DFT results

surface reaction CH3OH_ads → CH3O_ads + H_ads on Rh(111) with 11.9 × 10¹⁴ cm⁻² of preadsorbed F, 1.01 nm² of surface per periodic cell; RPBE//rev-vdW-DF2 (remark: not checked against measurements); surface reaction energy ΔE, each adsorbate in its own cell 1.65 eV
elementary step *HCOOH → *HCOO + *H on Ir(211) in the presence of 1.6 adsorbed MeCp per nm², 1.82 nm² of surface per periodic cell; rev-vdW-DF2 (remark: not checked against measurements); surface reaction energy ΔE, each adsorbate in its own cell -1.22 eV